DFT results

Q: What does B1WC give for the V_P (q = 0) defect (site 4 of 8) in ordered Ga0.125Al0.875P [P3m1, No. 156] (64 atoms per supercell) (remark: doubtful)?
A: The theoretical width of the largest electronic gap close to EF is 0.735 eV, the total spin moment ms of the cell is 0.500 Bohr magnetons and the max. atomic spin moment ms is 0.043 Bohr magnetons.